Relaxed structures from a DFT study of CH3C(CH)NH2 adsorbed on Al/Cu-terminated θ-CuAl2(101)

They can include metastable forms and reference structures, such as a clean host or a free molecule. Learned potentials proposed many of the starting structures, and made any amorphous part.

A slab (Al48C3Cu24H6N), relaxed in rev-vdW-DF2 with the first 30 atoms held:
82
Lattice="12.0884 0 0 -3.0221 11.6434 0 0 0 25" pbc="T T F"
Al 3.979 2.763 6
Al 10.023 2.763 6
Al 0.957 6.644 6
Al 7.001 6.644 6
Al -2.065 10.525 6
Al 3.979 10.525 6
Cu 0 1.254 6.348
Cu 6.044 1.254 6.348
Cu 3.022 5.135 6.348
Cu 9.066 5.135 6.348
Cu 0 9.016 6.348
Cu 6.044 9.016 6.348
Al 0.957 3.626 6.696
Al 7.001 3.626 6.696
Al 3.979 7.507 6.696
Al 10.023 7.507 6.696
Al 0.957 11.388 6.696
Al 7.001 11.388 6.696
Al 2.065 1.235 7.896
Al 8.11 1.235 7.896
Al -0.957 5.116 7.896
Al 5.088 5.116 7.896
Al 2.065 8.997 7.896
Al 8.11 8.997 7.896
Cu 3.022 3.607 8.244
Cu 9.066 3.607 8.244
Cu 0 7.488 8.244
Cu 6.044 7.488 8.244
Cu 3.022 11.369 8.244
Cu 9.066 11.369 8.244
Al 5.068 2.077 8.59
Al 11.124 2.092 8.592
Al 2.05 5.956 8.589
Al 8.109 5.971 8.594
Al -0.994 9.839 8.575
Al 5.091 9.846 8.615
Al 7.009 3.568 9.749
Al 0.963 11.319 9.748
Al 7.019 11.366 9.745
Al 0.979 3.558 9.764
Al 3.993 7.437 9.761
Al 10.035 7.454 9.812
Cu 3.004 2.029 10.144
Cu 9.049 2.052 10.128
Cu -0.011 5.909 10.14
Cu 6.031 5.921 10.145
Cu 3.014 9.801 10.143
Cu 9.031 9.811 10.179
Al 0.944 0.483 10.524
Al 6.993 0.515 10.486
Al 3.982 4.355 10.496
Al 10.057 4.354 10.482
Al 1.009 8.215 10.498
Al 7.038 8.244 10.502
Al -0.93 9.76 11.512
Al 8.089 5.848 11.603
Al 2.006 5.854 11.649
Al 5.037 9.788 11.64
Al 5.035 1.994 11.657
Al 11.055 1.973 11.689
Cu 3.054 0.412 12.034
Cu 9.027 0.468 12.01
Cu 0.034 4.264 12.034
Cu 6.065 4.303 12.029
Cu 3.065 8.181 12.04
Cu 9.154 8.166 12.116
Al 7.703 2.537 12.343
Al 4.627 6.324 12.323
Al 1.683 10.273 12.341
Al 7.659 10.386 12.307
Al 1.656 2.475 12.351
Al -1.35 6.302 12.365
C 8.601 9.437 13.762
H 6.22 8.274 13.915
H -2.534 9.889 14.067
N 6.861 8.03 14.673
C 8.117 8.527 14.7
H 6.605 7.227 15.238
C 8.957 8.041 15.848
H -2.101 8.403 15.761
H 8.978 6.939 15.875
H 8.535 8.389 16.805

A slab (Al48C3Cu24H6N), relaxed in rev-vdW-DF2 with the first 30 atoms held:
82
Lattice="12.0884 0 0 -3.0221 11.6434 0 0 0 25" pbc="T T F"
Al 3.979 2.763 6
Al 10.023 2.763 6
Al 0.957 6.644 6
Al 7.001 6.644 6
Al -2.065 10.525 6
Al 3.979 10.525 6
Cu 0 1.254 6.348
Cu 6.044 1.254 6.348
Cu 3.022 5.135 6.348
Cu 9.066 5.135 6.348
Cu 0 9.016 6.348
Cu 6.044 9.016 6.348
Al 0.957 3.626 6.696
Al 7.001 3.626 6.696
Al 3.979 7.507 6.696
Al 10.023 7.507 6.696
Al 0.957 11.388 6.696
Al 7.001 11.388 6.696
Al 2.065 1.235 7.896
Al 8.11 1.235 7.896
Al -0.957 5.116 7.896
Al 5.088 5.116 7.896
Al 2.065 8.997 7.896
Al 8.11 8.997 7.896
Cu 3.022 3.607 8.244
Cu 9.066 3.607 8.244
Cu 0 7.488 8.244
Cu 6.044 7.488 8.244
Cu 3.022 11.369 8.244
Cu 9.066 11.369 8.244
Al 5.08 2.084 8.617
Al 11.083 2.067 8.598
Al 2.047 5.958 8.583
Al 8.107 5.974 8.587
Al -0.981 9.839 8.591
Al 5.079 9.845 8.584
Al 0.953 3.561 9.73
Al 7.026 3.598 9.731
Al 3.984 7.445 9.744
Al 10.043 7.447 9.763
Al 0.954 11.32 9.756
Al 7.006 11.332 9.784
Cu 2.979 2.031 10.135
Cu -0.015 5.928 10.129
Cu 6.033 5.926 10.127
Cu 2.992 9.793 10.134
Cu 9.049 9.804 10.141
Cu 9.059 2.039 10.24
Al 6.991 0.474 10.48
Al 10.052 4.324 10.54
Al 3.977 4.391 10.478
Al 7.052 8.221 10.473
Al 0.944 8.261 10.503
Al 0.872 0.52 10.575
Al 2.036 5.898 11.624
Al 5.041 9.654 11.592
Al -1.018 9.765 11.637
Al 4.991 2.012 11.651
Al 8.055 5.837 11.664
Al 11.058 2.027 11.839
Cu 3.021 0.421 12.028
Cu 0.083 4.347 12.004
Cu 6.009 4.34 12.004
Cu 9.104 8.148 12.03
Cu 3.018 8.188 12.029
Cu 9.005 0.284 12.058
Al 1.718 2.57 12.309
Al 7.599 2.555 12.278
Al -1.366 6.353 12.342
Al 4.692 6.433 12.335
Al 7.709 10.192 12.33
Al 1.636 10.268 12.34
C 8.228 1.456 13.815
N 10.509 2.275 13.92
H 10.251 3.275 13.932
H 7.474 0.823 14.302
C 9.448 1.419 14.416
H 11.374 2.188 14.466
H 7.724 11.617 15.338
C 9.84 0.559 15.575
H 6.015 11.502 15.832
H 10.072 1.178 16.459

A slab (Al48C3Cu24H6N), relaxed in rev-vdW-DF2 with the first 30 atoms held:
82
Lattice="12.0884 0 0 -3.0221 11.6434 0 0 0 25" pbc="T T F"
Al 3.979 2.763 6
Al 10.023 2.763 6
Al 0.957 6.644 6
Al 7.001 6.644 6
Al -2.065 10.525 6
Al 3.979 10.525 6
Cu 0 1.254 6.348
Cu 6.044 1.254 6.348
Cu 3.022 5.135 6.348
Cu 9.066 5.135 6.348
Cu 0 9.016 6.348
Cu 6.044 9.016 6.348
Al 0.957 3.626 6.696
Al 7.001 3.626 6.696
Al 3.979 7.507 6.696
Al 10.023 7.507 6.696
Al 0.957 11.388 6.696
Al 7.001 11.388 6.696
Al 2.065 1.235 7.896
Al 8.11 1.235 7.896
Al -0.957 5.116 7.896
Al 5.088 5.116 7.896
Al 2.065 8.997 7.896
Al 8.11 8.997 7.896
Cu 3.022 3.607 8.244
Cu 9.066 3.607 8.244
Cu 0 7.488 8.244
Cu 6.044 7.488 8.244
Cu 3.022 11.369 8.244
Cu 9.066 11.369 8.244
Al 5.087 2.088 8.591
Al 11.116 2.073 8.593
Al 2.069 5.968 8.614
Al 8.065 5.954 8.579
Al -0.973 9.842 8.591
Al 5.08 9.854 8.593
Al 10.025 7.439 9.743
Al 3.999 7.484 9.749
Al 0.969 3.555 9.761
Al 7.007 3.57 9.811
Al 0.969 11.332 9.753
Al 7.023 11.32 9.767
Cu 3.01 2.04 10.144
Cu 9.056 2.028 10.14
Cu -0.013 5.919 10.139
Cu 3.007 9.812 10.131
Cu 9.052 9.797 10.14
Cu 6.001 5.93 10.192
Al 0.962 0.488 10.506
Al 7.043 0.468 10.483
Al 10.074 4.332 10.496
Al 4.006 4.36 10.49
Al 6.991 8.246 10.523
Al 0.952 8.274 10.486
Al 8.133 5.867 11.508
Al 5.072 1.962 11.596
Al -1.005 9.763 11.65
Al 11.083 1.978 11.657
Al 1.988 5.883 11.652
Al 5.014 9.73 11.694
Cu 3.044 0.429 12.032
Cu 9.105 0.387 12.036
Cu 0.026 4.294 12.037
Cu 2.985 8.221 12.01
Cu 9.104 8.18 12.024
Cu 6.122 4.28 12.125
Al 1.65 2.495 12.346
Al -1.336 6.396 12.332
Al 4.571 6.434 12.315
Al 7.704 10.238 12.348
Al 1.656 10.294 12.346
Al 7.727 2.436 12.36
C 5.26 5.325 13.801
H 7.021 7.337 13.853
H 4.566 4.555 14.163
N 7.083 6.678 14.631
C 6.279 5.593 14.71
H 7.948 6.72 15.162
H 7.599 4.321 15.833
H 5.888 3.832 15.887
C 6.562 4.694 15.882
H 6.452 5.244 16.829

A slab (Al48C3Cu24H6N), relaxed in rev-vdW-DF2 with the first 30 atoms held:
82
Lattice="12.0884 0 0 -3.0221 11.6434 0 0 0 25" pbc="T T F"
Al 3.979 2.763 6
Al 10.023 2.763 6
Al 0.957 6.644 6
Al 7.001 6.644 6
Al -2.065 10.525 6
Al 3.979 10.525 6
Cu 0 1.254 6.348
Cu 6.044 1.254 6.348
Cu 3.022 5.135 6.348
Cu 9.066 5.135 6.348
Cu 0 9.016 6.348
Cu 6.044 9.016 6.348
Al 0.957 3.626 6.696
Al 7.001 3.626 6.696
Al 3.979 7.507 6.696
Al 10.023 7.507 6.696
Al 0.957 11.388 6.696
Al 7.001 11.388 6.696
Al 2.065 1.235 7.896
Al 8.11 1.235 7.896
Al -0.957 5.116 7.896
Al 5.088 5.116 7.896
Al 2.065 8.997 7.896
Al 8.11 8.997 7.896
Cu 3.022 3.607 8.244
Cu 9.066 3.607 8.244
Cu 0 7.488 8.244
Cu 6.044 7.488 8.244
Cu 3.022 11.369 8.244
Cu 9.066 11.369 8.244
Al 5.061 2.084 8.584
Al 11.143 2.103 8.604
Al 2.041 5.958 8.597
Al 8.089 5.951 8.604
Al 5.067 9.842 8.584
Al -0.973 9.857 8.576
Al 3.988 7.454 9.74
Al 10.024 7.478 9.698
Al 6.998 11.338 9.735
Al 1.008 3.585 9.828
Al 7.007 3.558 9.753
Al 0.974 11.318 9.758
Cu 9.059 2.049 10.143
Cu 6.027 5.918 10.141
Cu 3.005 9.798 10.138
Cu 9.027 9.812 10.121
Cu 3.013 2.036 10.152
Cu 0.013 5.916 10.215
Al 0.97 0.461 10.449
Al 7.002 0.495 10.499
Al 10.044 4.379 10.546
Al 0.998 8.192 10.528
Al 6.984 8.27 10.489
Al 3.908 4.417 10.563
Al 11.067 1.929 11.647
Al 5.045 2.012 11.621
Al -1.021 9.741 11.603
Al 8.087 5.913 11.676
Al 5.033 9.762 11.657
Al 2.034 5.898 11.879
Cu 3.071 0.374 12.018
Cu 9.057 0.419 12.027
Cu 6.072 4.322 12.025
Cu 3.066 8.205 12.042
Cu 9.033 8.227 11.996
Cu 0.005 4.23 12.102
Al -1.296 6.601 12.226
Al 1.556 2.277 12.343
Al 7.699 2.519 12.331
Al 4.763 6.472 12.315
Al 1.656 10.227 12.345
Al 7.703 10.308 12.326
C 1.339 5.236 13.666
H 0.424 7.761 13.672
N -0.253 7.021 13.962
H 1.904 4.442 14.171
C 0.446 5.857 14.484
H -0.892 7.443 14.644
C 0.082 5.485 15.884
H -1.007 5.333 15.982
H 0.584 4.556 16.179
H 0.363 6.28 16.596

A slab (Al48C3Cu24H6N), relaxed in rev-vdW-DF2 with the first 30 atoms held:
82
Lattice="12.0884 0 0 -3.0221 11.6434 0 0 0 25" pbc="T T F"
Al 3.979 2.763 6
Al 10.023 2.763 6
Al 0.957 6.644 6
Al 7.001 6.644 6
Al -2.065 10.525 6
Al 3.979 10.525 6
Cu 0 1.254 6.348
Cu 6.044 1.254 6.348
Cu 3.022 5.135 6.348
Cu 9.066 5.135 6.348
Cu 0 9.016 6.348
Cu 6.044 9.016 6.348
Al 0.957 3.626 6.696
Al 7.001 3.626 6.696
Al 3.979 7.507 6.696
Al 10.023 7.507 6.696
Al 0.957 11.388 6.696
Al 7.001 11.388 6.696
Al 2.065 1.235 7.896
Al 8.11 1.235 7.896
Al -0.957 5.116 7.896
Al 5.088 5.116 7.896
Al 2.065 8.997 7.896
Al 8.11 8.997 7.896
Cu 3.022 3.607 8.244
Cu 9.066 3.607 8.244
Cu 0 7.488 8.244
Cu 6.044 7.488 8.244
Cu 3.022 11.369 8.244
Cu 9.066 11.369 8.244
Al 5.071 2.073 8.589
Al 11.129 2.089 8.593
Al 2.03 5.958 8.572
Al 8.116 5.966 8.62
Al 5.069 9.84 8.591
Al -0.967 9.853 8.592
Al 3.986 7.439 9.749
Al 0.967 3.573 9.81
Al 7.013 3.556 9.76
Al 10.047 7.486 9.753
Al 0.978 11.32 9.764
Al 7.01 11.331 9.752
Cu 3.009 2.027 10.141
Cu 9.052 2.042 10.148
Cu 6.035 5.919 10.143
Cu 3.004 9.791 10.144
Cu 9.047 9.813 10.131
Cu -0.036 5.93 10.171
Al 0.991 0.472 10.485
Al 7.004 0.476 10.498
Al 4.031 4.331 10.496
Al 10.056 4.365 10.501
Al 0.944 8.245 10.523
Al 6.997 8.272 10.488
Al 2.092 5.876 11.502
Al 11.115 1.974 11.596
Al 5.029 1.97 11.65
Al 8.048 5.893 11.662
Al -1.034 9.734 11.689
Al 5.035 9.758 11.654
Cu 3.055 0.384 12.036
Cu 9.088 0.425 12.03
Cu 6.078 4.295 12.038
Cu 3.053 8.173 12.034
Cu 9.03 8.223 12.016
Cu 0.085 4.296 12.114
Al 7.651 2.451 12.331
Al 4.702 6.388 12.34
Al -1.436 6.467 12.313
Al 7.7 10.294 12.343
Al 1.672 2.427 12.366
Al 1.654 10.235 12.351
C -0.336 5.656 13.742
H 0.586 6.233 13.935
H 9.524 4.199 13.957
C 10.151 4.001 14.835
C -0.662 4.785 14.773
H 10.346 2.916 14.88
H 9.58 4.277 15.737
N 0.158 4.608 15.843
H 1.091 5.008 15.833
H -0.006 3.848 16.492
